Calculated properties

CsSc4Ru2Te (Cmcm) / DFT-PBE / magnetic moment per atom 0.00 μB/atom
MoAlB4 (P-3m1) / DFT-r2SCAN / magnetic moment per atom 0.00 μB/atom